First-principles data

r2SCAN+rVV10 on rescaled PBEsol geometries predicts that the open [11-2] step on the (111) surface of NiSi<sub>2</sub> (nickel disilicide) (fluorite structure, unreconstructed, full Si-Ni-Si trilayer termination, single-layer step on vicinal (021), terrace width 3.8 Å, most stable edge in PBEsol at midpoint chemical potentials, lowest-coordinated edge atom 6-fold Si, 1 excess Si per period relative to bulk and terraces) (remark: such dipoles came out smaller than the few measured ones) has a dipole moment per step-edge period μ<sub>step</sub> (positive for a work function decrease) of -0.203 D.

LDA on rescaled PBEsol geometries gives the close-packed A-type step (square microfacet) on the N-terminated (111) surface of TiN (titanium(III) nitride) (Fm-3m) (unreconstructed single-layer step, vicinal (112) surface, terrace width 6.9 Å, most stable edge termination in PBEsol at mid-range chemical potentials, lowest-coordinated atom 3-fold N, deficit of 0.33 N atoms per period relative to bulk plus terraces) (remark: such dipoles came out smaller than the few measured ones) a dipole moment per step-edge period μ<sub>step</sub> (positive for a work function decrease) of 0.965 D.